Computed values

Within PBE, an isolated sheet of tungsten chromium oxide WCrO6 (biaxial in-plane strain ε = +2%) is found to have a total energy per atom referenced to zero strain of 3.344 meV/atom and an average in-plane stress (tensile positive) of 1.806 N/m. Hg7ZnSe3Te5 in R3m, No. 160 ((0001)-plane biaxial strain: +2.25%) was studied in PBEsol, where its total energy per atom referenced to zero strain equals 7.534 meV/atom and its average in-plane stress (tensile positive) equals 1.677 GPa. monoclinic lithium carbonate ((100) biaxial strain, ε∥ = -2.25%, ε⊥ = 0) was studied in PBE+D4, where its total energy per atom referenced to zero strain equals 4.413 meV/atom and its average in-plane stress (tensile positive) equals -3.041 GPa. zinc-blende aluminum arsenide (uniaxial [001] strain of +2.4%, laterally clamped) was studied in CHGNet 0.3.0 (machine-learned potential), where its total energy per atom referenced to zero strain equals 2.840 meV/atom and its applied uniaxial stress (σ > 0 for tension) equals 1.670 GPa. ordered Hf0.5Zr0.5Cl4 in P2, No. 3 ((001)-plane biaxial strain: +1%) was studied in PET-OMAD-S+D3(BJ) (machine-learned potential), where its total energy per atom referenced to zero strain equals 0.597 meV/atom and its average in-plane stress (tensile positive) equals 0.358 GPa. the cesium rubidium platinum chloride Cs3RbPt2Cl12 in P-4m2, No. 115 (under +6.75% shear between [001] and [100]) was studied in r2SCAN, where its total energy per atom referenced to zero strain equals 3.670 meV/atom and its shear stress component equals 0.582 GPa. Within PBE, ordered Sn0.25Ge0.375Si0.375 in Cm, No. 8 (uniaxial [001] strain of +1.6%, laterally clamped) is found to have a total energy per atom referenced to zero strain of 2.147 meV/atom and an applied uniaxial stress (σ > 0 for tension) of 1.744 GPa. An isolated sheet of Sb2S3 (antimony trisulfide) (biaxial in-plane strain ε = +2.4%) was studied in PBE, where its total energy per atom referenced to zero strain equals 5.067 meV/atom and its average in-plane stress (tensile positive) equals 0.908 N/m. Within PBEsol, MgZnO2 in P3m1 (+1.5% biaxial strain in the (0001) plane, other dimensions held) is found to have a total energy per atom referenced to zero strain of 5.380 meV/atom and an average in-plane stress (tensile positive) of 4.430 GPa. ordered Si0.5Ge0.25Sn0.25 in P-6m2, No. 187 ((0001) biaxial strain, ε∥ = +2.4%, ε⊥ = 0) was studied in PET-MAD-S 1.6 (machine-learned potential), where its total energy per atom referenced to zero strain equals 13.28 meV/atom and its average in-plane stress (tensile positive) equals 3.474 GPa. Within PET-OMAD-S (machine-learned potential), the magnesium zinc telluride MgZn2Te3 in Imm2, No. 44 ((001) biaxial strain, ε∥ = +3%, ε⊥ = 0) is found to have a total energy per atom referenced to zero strain of 14.56 meV/atom and an average in-plane stress (tensile positive) of 2.453 GPa. Within MACE-MPA-0 (machine-learned potential), the zirconium titanium indium carbide Zr3Ti3In2C2 in P-4m2, No. 115 ((001)-plane biaxial strain: +2.25%) is found to have a total energy per atom referenced to zero strain of 13.04 meV/atom and an average in-plane stress (tensile positive) of 5.173 GPa. Within GFN1-xTB (tight binding), B31 nickel monosilicide ((001)-plane biaxial strain: -1.5%) (remark: doubtful: it relaxed to a cell whose proportions differ from the given one's by over 8%) is found to have a total energy per atom referenced to zero strain of 2.452 meV/atom and an average in-plane stress (tensile positive) of -1.660 GPa. Within GFN1-xTB (tight binding), Al3P2As in P3m1, No. 156 (uniaxial [0001] strain of +1%, laterally clamped) is found to have a total energy per atom referenced to zero strain of 0.915 meV/atom and an applied uniaxial stress (σ > 0 for tension) of 1.345 GPa. Within PBEsol, the zinc gallium aluminum oxide ZnGaAlO4 in Imma, No. 74 ((100)-plane biaxial strain: +1.5%) is found to have a total energy per atom referenced to zero strain of 5.088 meV/atom and an average in-plane stress (tensile positive) of 5.630 GPa. ordered Ge0.25Si0.75O2 in Immm, No. 71 ((001)-plane biaxial strain: +1.5%) was studied in RPBE+D3, where its total energy per atom referenced to zero strain equals 7.953 meV/atom and its average in-plane stress (tensile positive) equals 10.80 GPa. Within SevenNet-0 (machine-learned potential), Ag11CuSn4 in Pm (-3% biaxial strain in the (001) plane, other dimensions held) is found to have a total energy per atom referenced to zero strain of 19.41 meV/atom and an average in-plane stress (tensile positive) of -5.971 GPa. Within PBE, the magnesium cadmium zinc oxide Mg2CdZnO4 in P4/mmm, No. 123 (uniaxial [110] strain of +2%) is found to have a total energy per atom referenced to zero strain of 2.526 meV/atom and an applied uniaxial stress (σ > 0 for tension) of 3.759 GPa. Within SevenNet-0 (machine-learned potential), IrSb3 (iridium triantimonide) in Im-3, No. 204 (uniaxial [111] strain of -1.6%) is found to have a total energy per atom referenced to zero strain of 1.088 meV/atom and an applied uniaxial stress (σ > 0 for tension) of -0.832 GPa. Within LDA, Pb3ZrTi2O9 in Pmm2 (+1.5% uniaxial strain along [100]) is found to have a total energy per atom referenced to zero strain of 1.527 meV/atom and an applied uniaxial stress (σ > 0 for tension) of 2.567 GPa. Within CHGNet 0.3.0+D3(BJ) (machine-learned potential), ice VIII (water) ((001)-plane biaxial strain: +1%) is found to have a total energy per atom referenced to zero strain of 0.219 meV/atom and an average in-plane stress (tensile positive) of 0.435 GPa. Within PBEsol, the indium gallium aluminum oxide InGa2AlO6 in R3, No. 146 ((0001) biaxial strain, ε∥ = -4.5%, ε⊥ = 0) is found to have a total energy per atom referenced to zero strain of 77.07 meV/atom and an average in-plane stress (tensile positive) of -29.31 GPa. ScBN2 in Cm, No. 8 ((100)-plane biaxial strain: +0.8%) was studied in PBEsol, where its total energy per atom referenced to zero strain equals 1.538 meV/atom and its average in-plane stress (tensile positive) equals 3.309 GPa. Within rVV10, MoSTe in P3m1, No. 156 ((0001)-plane biaxial strain: +1%) is found to have a total energy per atom referenced to zero strain of 2.555 meV/atom and an average in-plane stress (tensile positive) of 1.810 GPa.